Computed values

Task: estimate the DFT (r2SCAN) result for the (H_i + N_Si) complex in silicon-I (defect charge of 0) (remark: such values missed their lab check; one k-point can split like atoms by about 0.3 eV; the frozen core may make Si's shifts 10 to 20% too large).
Answer: initial-state contribution to the Si 2p XPS binding-energy shift from the pristine crystal, averaged over 3 atoms 2.1 Å from the defect centre 0.87 eV, Si 2p binding energy shift relative to defect-free bulk in the initial-state approximation (single atom 2.5 Å from the defect centre) -0.49 eV, initial-state contribution to the Si 2p XPS binding-energy shift from the pristine crystal, averaged over 6 atoms 3.7 Å from the defect centre 0.16 eV, initial-state contribution to the Si 2p XPS binding-energy shift from the pristine crystal, averaged over 3 atoms 3.8 Å from the defect centre -0.16 eV and initial-state contribution to the Si 2p XPS binding-energy shift from the pristine crystal, averaged over 3 atoms 4.1 Å from the defect centre -0.12 eV